Crystal & Symmetry & Case & Functional & Remark & Surface energy [J m-2] \\
\hline
tetragonal thallium zinc fluoride (Tl2ZnF4) & I4/mmm & (100)-oriented surface, t_film = 8.2 Å & GGA-PBEsol & - & 0.23 \\
Cd5S3Se2 & Immm & (100) surface, 5.8 Å film & r²SCAN & - & 0.82 \\
orthorhombic Ba3SiCl2 & Immm & (100)-oriented surface, t_film = 4.7 Å & r²SCAN & - & 0.47 \\
tetragonal CuBO2 & I-42d & (110)-oriented surface, t_film = 15.2 Å & LDA & doubtful: it includes the strain energy of another functional's geometry & 0.94 \\
tetragonal Hf2MnIn intermetallic & P4/mmm & (110)-oriented surface, t_film = 8.9 Å & LDA & doubtful: it includes the strain energy of another functional's geometry & 2.06 \\
tetragonal calcium rhodium germanide (CaRh2Ge2) & I4/mmm & (100)-oriented surface, t_film = 6.2 Å & HSE & doubtful: it includes the strain energy of another functional's geometry & 1.54 \\
rhombohedral Y5CN4 & R-3m & (11-20)-oriented surface, t_film = 3.4 Å & GGA-PBEsol & - & 1.72 \\
orthorhombic indium manganese fluoride (InMnF3) & Ama2 & (100)-oriented surface, t_film = 8.1 Å & r²SCAN & not the ground state & 0.26 \\
tetragonal NbWMo3 intermetallic & I4mm & (100)-oriented surface, t_film = 9.5 Å & r²SCAN & - & 3.62 \\
tetragonal Ti4Co intermetallic & I4/m & (100)-oriented surface, t_film = 7.0 Å & MACE-MPA-0 (machine-learned potential) & - & 2.02 \\
monoclinic CrCo5 intermetallic & Cm & (010)-oriented surface, t_film = 7.4 Å & MACE-MPA-0 (machine-learned potential) & - & 2.65 \\
tetragonal CoZrBC & P4/nmm & (100)-oriented surface, t_film = 5.0 Å & GGA-PBEsol & - & 3.20 \\